Calculated properties

Formula, Space group, Method, Calculated band gap E_g [eV]
Hf3ScP2, P-4m2, HSE, 0.00
K₂TiN₂, #164, DFT-LDA, 0.00